DFT results

HSE06 gives trigonal NaYMgSb$_{2}$ (space group P3m1) a computed electronic band gap of 0.94 eV.